Simulation summary

1. (2×2)-O/Ru(0001) (0.25 ML, hcp hollow), C atom (in C14H17Ru; bonded to 2 H and C, and to 2 Ru of the surface) of the adsorbed product of the step Ru(EtCp)2 → C14H17Ru* + H* (Ru(EtCp)2 dissociates at a C-H bond of an ethyl's CH3), surface coverage 0.99 nm⁻²: RPBE ΔSCF on r2SCAN+rVV10 geometries (remark: not checked against measurements; the product may have lower forms) shift in carbon 1s binding energy from that of carbon bonded to H, 2 C and Ru in gaseous bis(ethylcyclopentadienyl)ruthenium, 1.43, 1.43 and 2.18 Å from its non-hydrogen neighbors, once the adsorbate-free surface's work function is added -1.09 eV
2. non-crystalline Ga2O3, O atom (neighbours Ga at 1.90 Å (which has 5 O), Ga at 1.91 Å (5 O), Ga at 1.92 Å (4 O), Ga at 2.35 Å (6 O); 2.89 Å from the defect) at an O vacancy (charge +1; the missing O was bonded to 3 Ga; nearest metals Ga at 1.7 Å, Ga at 1.9 Å, Ga at 2.0 Å, Ga at 3.1 Å and Ga at 3.4 Å): DFT-r2SCAN (remark: not checked against measurements; a learned potential made the glass; this form is never the stable one in HSE06) ¹⁷O isotropic hfcc -43.0 MHz, principal value of A(¹⁷O) with the smallest magnitude -33.1 MHz, principal ¹⁷O hyperfine coupling constant of intermediate magnitude -33.1 MHz, largest-magnitude principal value of the ¹⁷O hyperfine tensor -62.8 MHz
3. Mo(CH2CHCH2)2* dissociation into Mo(CH2CHCH2)* and CH2CHCH2* on Mo(110): rev-vdW-DF2 breaking Mo-C bond distance at the TS 3.08 angstrom, magnitude of the imaginary frequency at the transition state in the rigid-slab approximation 169 cm⁻¹, net charge on the adsorbate at the saddle point (Bader partitioning) -1.80 e, zero-point energy correction to the forward activation energy 0.00 eV
4. CH4 adsorbed on IrAl(110) exposing both Al and Ir atoms: detailed balance with unit sticking on rev-vdW-DF2 (remark: this method missed its lab check on binding energies) log10 of the desorption rate constant in s⁻¹ at 200 °C 11.6, log10 of the desorption rate constant in s⁻¹ at 300 °C 11.6, log10 of the desorption rate constant in s⁻¹ at 400 °C 11.6